Calculated properties

Ir1 Ru1 Se6 Ta1 (space group C2/m, #12) by r2SCAN+rVV10 → formation energy -0.6 eV per atom